[DFT (r2SCAN)] Pd2RuO6 (space group #136): nearest-neighbour Ru–O distance = 1.94 Å, nearest-neighbour Pd–O distance = 1.99 Å